Simulation summary

(10-10) surface of GaN, capped with one OH per top-layer Ga and one H per top-layer N, in which 4.1 OH per nm² have been replaced by Br, 0.99 nm² supercell by r2SCAN+rVV10 → highest occupied energy level in the top half of the slab with respect to vacuum -6.58 eV, LUMO energy of the top half of the slab with respect to the vacuum level -4.36 eV
initially bare anatase TiO2(001), after adsorbing 5.5 HBr per nm², 1.28 nm² cell by HSE06//r2SCAN+rVV10 (remark: a rebuilt layer, which a real surface needn't reach; the starting surface has a lower form) → highest occupied energy level in the top half of the slab with respect to vacuum -7.57 eV, LUMO energy of the top half of the slab with respect to the vacuum level -5.47 eV